First-principles data

With r2SCAN, we obtain for BaO$_3$Pd [P6$_3$cm] an incompressibility of 77 GPa.
Calculations on Sc4Rh5In [P4/mmm] with r2SCAN yield an incompressibility of 155 GPa.